Calculated properties

PtSnS$_{4}$ (P$\bar{3}$m1) / B3PW91 / calculated band gap: 1.66 eV
CrW$_{2}$HfN$_{2}$ (P4mm) / MACE-MPA-0 (machine-learned potential) / elastic constant C44: 93.01 GPa / Poisson's ratio (Hill average): 0.338 / longitudinal speed of sound in a polycrystal: 5.398 km/s / transverse speed of sound in a polycrystal: 2.671 km/s / elastic Debye temperature: 391.0 K